SrCu2Sb2 (P4/nmm), (100) surface, 4.6 Å film; PET-OMat-S (machine-learned potential); E_surf 0.5 J/m²
ScV2N2Br (P-6m2), (11-20)-oriented surface, 7.8 Å thick film; SevenNet-l3i5 (machine-learned potential); E_surf 0.3 J/m²